Simulation summary

- Si5C7 in Pmm2, neutral Si-on-C antisite (site 6 of 7), 48-atom cell: r2SCAN-L density of states within about 0.4 eV of the Fermi level 0.112 states/eV per atom
- Ca3V2O8 in C2/m, Nb substituting for V, 1 in 8: GGA-PBEsol substitution energy -0.13 eV
- rhombohedral Bi2Te3 in #166, substitutional S impurity at the Te site (3-fold site), substituted fraction x = 1/21: HSE06+D3(BJ) substitution energy -0.14 eV
- ScZr3Ru4 (10-10) in #166, 6.6 Å thick: r2SCAN+SOC density of states within about 0.2 eV of the Fermi level 0.723 states/eV per atom
- TaVCu in Cmmm: GGA-PBEsol computed band gap 0.00 eV
- Rb2ZrCl2I4 in #12, substitutional Hf impurity at the Zr site, substituted fraction x = 1/4: GGA-PBEsol computed widest gap near the Fermi level 1.903 eV, computed gap between filled and empty levels 1.903 eV
- NiRh3Al8 in Pm-3m: HSE06 hybrid DFT density of states within about 0.4 eV of the Fermi level 0.358 states/eV per atom
- Pd3S in Cmcm, Br substituting for S, 1 in 8: GGA-PBEsol substitution energy 1.79 eV
- Ruddlesden-Popper Ba2ZrO4, substitutional Ta impurity at the Ba site, substituted fraction x = 1/10: HSE06 hybrid DFT computed widest gap near the Fermi level 4.199 eV, computed gap between filled and empty levels 0.000 eV, net spin moment of the cell 3 μB, largest spin moment on one atom 0.170 μB
- Ge15Si in Cm, neutral Ge vacancy (site 13 of 15), 64-atom cell, Ge-rich: HSE06 hybrid DFT (remark: doubtful: it includes the strain energy of another functional's geometry) defect formation energy 3.26 eV
- RhPtNi2 in #119: GGA-PBEsol volume 12.4 Å³/atom
- BaNi2SnSb in #129: PBEsol+DMFT largest lasting moment of a d shell in the paramagnet 0.125 μB, largest instantaneous moment of a d shell 0.965 μB, mass enhancement of the quasiparticles 1.368
- YFe2AsP in #42: GGA-PBEsol computed band gap 0.00 eV
- CoPt2Cu4 in Immm, (100) surface, 4.0 Å film: r2SCAN meta-GGA computed band gap 0.00 eV
- Mg3La4Sc, (110) surface slab, ca. 11 Å thick: r2SCAN meta-GGA work function 2.95 eV
- GeSiC (100) in #119, 6.6 Å thick: r2SCAN meta-GGA density of states within about 0.2 eV of the Fermi level 0.172 states/eV per atom
- Pb3SeTe2 (001) in #71, 20.1 Å thick: GGA-PBEsol electron affinity 4.47 eV
- CoNi2Cu in I4/mmm, (100) surface, 7.0 Å film: DFT-LDA work function 5.00 eV
- ZrHf2Se5S in #8: DFT-LDA (remark: doubtful: it includes the strain energy of another functional's geometry) energy of mixing from ZrHf2Se6 and ZrHf2S6 in the P-31m structure 1.109 meV/atom
- CoPd2CuO in P4/mmm: RPA@PBEsol (remark: doubtful: it includes the strain energy of another functional's geometry) energy of mixing from Pd3CuO and Co3CuO in the Pm-3m structure -31.25 meV/atom
- Ca2Ni4AlSi3 in #21, substitutional Pb impurity at the Si site (4-fold site), substituted fraction x = 1/9: HISS (remark: doubtful: this method may have relaxed the cell to another structure than the given one) density of states within about 0.4 eV of the Fermi level 0.384 states/eV per atom
- TiPd6In in #123: r2SCAN meta-GGA lattice constant a 3.949 Å, lattice constant c 7.883 Å
- TiCuAl (11-20) in #187, 8.4 Å thick: HSEsol density of states within about 0.2 eV of the Fermi level 0.634 states/eV per atom
- Pt3Ni2Al (010) in #65, 11.6 Å thick: GGA-PBEsol mean distance to the nearest neighbour 2.573 Å, distance between the film's outermost nuclei 9.623 Å, shortest distance between two atoms 2.551 Å
- Ti8In2C3N3 in #164, substitutional Al impurity at the In site, 12.5% Al doping: r2SCAN meta-GGA density of states within about 0.4 eV of the Fermi level 0.328 states/eV per atom
- LuF3 in #221, substitutional Hf impurity at the Lu site, substituted fraction x = 1/8: HSE06 hybrid DFT computed widest gap near the Fermi level 8.630 eV, computed gap between filled and empty levels 0.189 eV, largest spin moment on one atom 0.766 μB
- Rh2Sn (110) in #62, 10.0 Å thick: HSE12 computed band gap 0.00 eV
- Sr5As3 in #193, substitutional Zr impurity at the Sr site (14-fold site), substituted fraction x = 1/30: r2SCAN meta-GGA density of states within about 0.4 eV of the Fermi level 0.339 states/eV per atom
- kesterite-type Cu2ZnSnS4, substitutional Y impurity at the Sn site, substituted fraction x = 1/4: r2SCAN meta-GGA substitution energy -3.25 eV
- ZrTaIr2 in #123, substitutional Co impurity at the Ir site, substituted fraction x = 1/16: r2SCAN+rVV10 density of states within about 0.4 eV of the Fermi level 0.670 states/eV per atom
- Cs2TeCl4Br2 (100) in #139, 7.5 Å thick: GGA-PBEsol electron affinity 3.83 eV
- ZrOsAs in #157, neutral C in an interstitial position, 27-atom supercell, referenced to the pure elements: r2SCAN meta-GGA defect formation energy 0.95 eV